DFT results

We ran DFT (r2SCAN) on interstitial H in amorphous In-Ti-O with an In/Ti atomic ratio of 5/1 (charge -1 (hydroxyl), O–In bond lengths 2.25, 2.29 and 2.57 Å, H to next O 2.07 Å) (remark: a learned potential made the glass; this method's wavenumbers just missed their lab check) and found that its harmonic O-H stretching frequency is 3511 1/cm, its d(O–H) is 0.977 Å and its QTAIM charge of H is 0.57 e.